compound, case, functional, remark, result
"SiO₂ (amorphous, free surface OH: 1.4 nm⁻²)", "etch step (*O)3Si(OH) + HCl(g) → (*O)3SiCl + H2O(g) (HCl replacing OH), at the Si that starts bonded to O at 1.62, O at 1.64, O at 1.64 and O at 1.66 Å, whose 1.62 Å bond breaks, 1.45 nm² cell", transition-state theory on RPBE//r²SCAN+rVV10, "r2SCAN+rVV10 missed its lab check on barriers; one patch of a glass that a learned potential made; one site of one small amorphous model; other bonds change too; the surface is metastable, as it has a lower form", log base 10 of the number of barrier crossings per second per open site from the gas at 25 °C and 1 Torr -19.4; log base 10 of the number of barrier crossings per second per open site from the gas at 250 °C and 1 Torr -10.3; log base 10 of the number of barrier crossings per second per open site from the gas at 600 °C and 1 Torr -5.4
"(2×1) Si(100) with H on every dimer atom, one each", "etch step (*Ge)2(*SiH)SiF + HF(g) → (*Ge)2SiF2 + *SiH2 (HF breaking the Si-Si dimer bond; Ge in place of two of the site's Si neighbours), 1.18 nm² cell", transition-state theory on ωB97M-V//r²SCAN+rVV10 with a CCSD(T) cluster correction, r2SCAN+rVV10 missed its lab check on barriers, "log10 of the rate in s⁻¹ at which a free site reacts over the barrier with the gas at 1 Torr, 25 °C -20.2; log10 of the rate in s⁻¹ at which a free site reacts over the barrier with the gas at 1 Torr, 250 °C -10.1; log10 of the rate in s⁻¹ at which a free site reacts over the barrier with the gas at 1 Torr, 600 °C -4.7; log10 of the surface reaction rate constant in s⁻¹ at 25 °C, from the adsorbed state -15.8; log10 of the surface reaction rate constant in s⁻¹ at 250 °C, from the adsorbed state -3.7; log10 of the surface reaction rate constant in s⁻¹ at 600 °C, from the adsorbed state 2.8"